formula & case & method & remark & result \\
\hline
AlN (0001) surface, 2×2, Al adatoms, otherwise adsorbate-free & reaction AlCH3(g) → AlCH3* (adsorption of a growth species), cell cross-section 1.00 nm² parallel to the surface & r2SCAN+rVV10 & not checked against measurements & adsorption energy (negative if bound) -3.08 eV \\
one Ar atom on free-standing monolayer h-BN with a ten-atom hole (two fused rings) whose 8 rim atoms each carry one H & the relaxed defect's two sides differ, and one is called the upper & HSE06-D3(BJ) on r2SCAN+rVV10 geometries & r2SCAN+rVV10 missed its lab check on the few such cases measured & adsorption energy (in its physisorption well on the upper side, negative if bound) -0.098 eV \\
atomic O on the Al-terminated γ-TiAl(110) surface & indices of the four-atom cell, 1.5 O atoms/nm², most stable site & r2SCAN+rVV10 on rescaled rev-vdW-DF2 geometries & the same calculation in rev-vdW-DF2 missed its lab check on pure metals; the slab may have a lower magnetic state & adsorption energy (O taken from gaseous H2O minus H2, negative if exothermic) -2.06 eV \\
BH3/α-cristobalite SiO2(101), single-silanol density 4.9 nm⁻² & not dissociated, surface concentration 0.61E14 cm-2 & r2SCAN+rVV10 & this method missed its lab check & adsorption energy (against half a free B2H6 molecule) 0.15 eV \\
AlMe3 adsorbed on bare Ru(0001) & coverage 0.99 per nm², intact & r2SCAN+rVV10 & this method missed its lab check; at best metastable, as a reacted form is lower in r2SCAN+rVV10 & adsorption energy (against half a free Al2Me6 molecule) -1.73 eV \\
AlMe3 adsorbed on GaN(0001), with three F for every four top Ga atoms & coverage 0.95 per nm², intact & r2SCAN+rVV10 & not checked against measurements; the slab has an unscreened polarization field; at best metastable, as a reacted form is lower in r2SCAN+rVV10; a bond of the surface opens & adsorption energy (against half a free Al2Me6 molecule) -2.95 eV \\
one H2O molecule on free-standing monolayer 1H-WS2 with two S vacancies, one in each face and as close as they can be & - & r2SCAN+rVV10 & r2SCAN+rVV10 missed its lab check on the few such cases measured; the molecule can also react with the sheet & adsorption energy (in its physisorption well, negative if bound) -0.229 eV \\
AlMe2Cl adsorbed on bare Ge(100), with buckled dimers (p(2×2)) & not dissociated, surface concentration 0.78E14 cm-2 & ωB97M-V//r2SCAN+rVV10 & the same calculation in r2SCAN+rVV10 missed its lab check; at best metastable, as a reacted form is lower in r2SCAN+rVV10 & adsorption energy (against half a free [AlMe2Cl]2 molecule) -0.89 eV \\
atomic Cl on the Ir(111) surface & 1.7 Cl atoms/nm², most stable site & rev-vdW-DF2 & this method missed its lab check on pure metals & adsorption energy (Cl taken from gaseous HCl minus ½ H2, negative if exothermic) -0.94 eV \\
atomic O on the Al/Ni-terminated NiAl(110) surface & 1.4 O atoms/nm², most stable site & rev-vdW-DF2 & this method missed its lab check on pure metals & adsorption energy (O taken from gaseous H2O minus H2, negative if exothermic) -0.84 eV \\
atomic F on the Al/Ir-terminated IrAl(110) surface & 2.0 F atoms/nm², most stable site & RPBE on rescaled rev-vdW-DF2 geometries & the same calculation in rev-vdW-DF2 missed its lab check on pure metals; has an imaginary mode, so a lower structure may lie near & adsorption energy (F taken from gaseous HF minus ½ H2, negative if exothermic) -0.58 eV \\
one H2 molecule on free-standing single-layer graphene with one O-substituted nanopore (six C atoms of one ring removed, 6 edge C → O) & - & HSE06-D3(BJ) on r2SCAN+rVV10 geometries & r2SCAN+rVV10 missed its lab check on the few such cases measured & adsorption energy (in its physisorption well, negative if bound) -0.070 eV \\
clean InN(0001)-2×2 with In adatoms & reaction GaCH3(g) → GaCH3* (adsorption of a growth species), 1.30 nm² cell & RPBE//r2SCAN+rVV10 & not checked against measurements; its electronic state is in doubt & adsorption energy (negative if bound) -1.64 eV \\
AlMe2Cl adsorbed on hydroxylated monoclinic HfO2(-111), with 2.3 terminal OH, 2.3 bridging OH and 2.3 H2O per nm² & not dissociated, surface concentration 0.76E14 cm-2 & rev-vdW-DF2//r2SCAN+rVV10 & not checked against measurements; a bond of the surface opens & adsorption energy (against half a free [AlMe2Cl]2 molecule) -1.27 eV \\
Si adsorbed on Pd(100) & Si areal density 1.6 nm⁻², minimum-energy site & BEEF-vdW on rescaled rev-vdW-DF2 geometries & the same calculation in rev-vdW-DF2 missed its lab check on pure metals & adsorption energy (Si taken from solid Si, negative if exothermic) -2.01 eV \\
complex of one H2 molecule with a free-standing hexagonal BN monolayer whose pore (one missing six-atom ring) is lined by 6 H atoms, one per rim atom & - & RPBE-D3(0) on r2SCAN+rVV10 geometries & r2SCAN+rVV10 missed its lab check on the few such cases measured & adsorption energy (in its physisorption well, negative if bound) -0.074 eV \\
AlMe2Cl adsorbed on bare CoSi2(111), ending in a Si-Co-Si trilayer & not dissociated, surface concentration 0.91E14 cm-2 & rev-vdW-DF2 & not checked against measurements; at best metastable, as a reacted form is lower in r2SCAN+rVV10 & adsorption energy (against half a free [AlMe2Cl]2 molecule) -0.53 eV \\
AlCl3 adsorbed on Si(111), with one CH3 on each top Si atom & coverage 0.87 per nm², intact & ωB97M-V//r2SCAN+rVV10 & not checked against measurements & adsorption energy (against half a free Al2Cl6 molecule) 0.06 eV \\
AlMe3 adsorbed on amorphous Al2O3 with 7.2 OH per nm² & coverage 0.90 per nm², intact & r2SCAN+rVV10 & not checked against measurements; one small patch, and a learned potential made the glass; the surface is metastable, as it has a lower form; at best metastable, as a reacted form is lower in r2SCAN+rVV10; a bond of the surface opens & adsorption energy (against half a free Al2Me6 molecule) -1.34 eV \\
AlMe3 adsorbed on bare W(110) & not dissociated, surface concentration 0.88E14 cm-2 & rev-vdW-DF2 & the same calculation in r2SCAN+rVV10 missed its lab check; at best metastable, as a reacted form is lower in r2SCAN+rVV10 & adsorption energy (against half a free Al2Me6 molecule) -1.43 eV \\
atomic P on the stepped Mo(321) surface & P areal density 1.8 nm⁻², minimum-energy site & r2SCAN+rVV10 on rescaled rev-vdW-DF2 geometries & the same calculation in rev-vdW-DF2 missed its lab check on pure metals & adsorption energy (P taken from gaseous PH3 minus 3/2 H2, negative if exothermic) -2.83 eV \\
one Xe atom on free-standing monolayer h-BN with a ten-atom hole (two fused rings) whose 8 rim atoms each carry one H & the relaxed defect's two sides differ, and one is called the upper & rev-vdW-DF2 on r2SCAN+rVV10 geometries & r2SCAN+rVV10 missed its lab check on the few such cases measured & adsorption energy (in its physisorption well on the upper side, negative if bound) -0.147 eV; adsorption energy (in its physisorption well on the way out below, negative if bound) -0.167 eV \\
BH3 adsorbate on a clean NiSi(010) substrate, space group Pnma (No. 62, standard setting), b shortest & not dissociated, surface concentration 0.89E14 cm-2 & r2SCAN+rVV10 & not checked against measurements; the thin slab distorts; the surface is metastable, as it has a lower form & adsorption energy (against half a free B2H6 molecule) -0.97 eV \\
one O2 molecule on free-standing pristine monolayer 1H-MoS2 & - & HSE06-D3(BJ) on r2SCAN+rVV10 geometries & r2SCAN+rVV10 missed its lab check on the few such cases measured; the gas may also react with the sheet & adsorption energy (in its physisorption well, negative if bound) -0.113 eV \\
AlCl3 adsorbed on Si0.5Ge0.5(100), with OH on each dimer's Si and H on its Ge, on alternate sides of the row & coverage 0.82 per nm², intact & HSE06-D3//r2SCAN+rVV10 & not checked against measurements; one random arrangement of the alloy & adsorption energy (against half a free Al2Cl6 molecule) -1.28 eV \\
one He atom on free-standing monolayer h-BN with a four-atom hole (one N and its three neighbours) whose 6 rim atoms each carry one H & - & HSE06-D3(BJ) on r2SCAN+rVV10 geometries & r2SCAN+rVV10 missed its lab check on the few such cases measured & adsorption energy (in its physisorption well, negative if bound) -0.028 eV \\
Ar/graphene (one Ar atom, pristine free-standing sheet) & - & HSE06-D3(BJ) on r2SCAN+rVV10 geometries & r2SCAN+rVV10 missed its lab check on the few such cases measured & adsorption energy (in its physisorption well, negative if bound) -0.100 eV \\
atomic Si on the Al-terminated θ-CuAl2(001) surface & Si areal density 1.4 nm⁻², minimum-energy site & RPBE on rescaled rev-vdW-DF2 geometries & the same calculation in rev-vdW-DF2 missed its lab check on pure metals & adsorption energy (Si taken from solid Si, negative if exothermic) -0.03 eV \\
clean beta-phase Mo2N(001) substrate after AlCl3 adsorption & not dissociated, surface concentration 0.69E14 cm-2 & vdW-DF2 & the same calculation in r2SCAN+rVV10 missed its lab check; the surface is metastable, as it has a lower form & adsorption energy (against half a free Al2Cl6 molecule) -1.63 eV \\
clean Si(001)-2×1, with its top layer of As & reaction GaCH3(g) → GaCH3* (adsorption of a growth species), calculated in a cell of 2.36 square nanometers & rev-vdW-DF2//r2SCAN+rVV10 & not checked against measurements; a bond of the slab itself opens & adsorption energy (negative if bound) -1.93 eV \\
H-capped InP(001)-2×2 & reaction GaCH3(g) → GaCH3* (adsorption of a growth species), one H atom per surface dimer, 1.39 nm² supercell & r2SCAN+rVV10 & not checked against measurements & adsorption energy (negative if bound) -0.98 eV \\
atomic O on the ferromagnetic Ni(111) surface & O areal density 2.1 nm⁻², minimum-energy site & r2SCAN+rVV10 on rescaled rev-vdW-DF2 geometries & the same calculation in rev-vdW-DF2 missed its lab check on pure metals & adsorption energy (O taken from gaseous H2O minus H2, negative if exothermic) -0.12 eV \\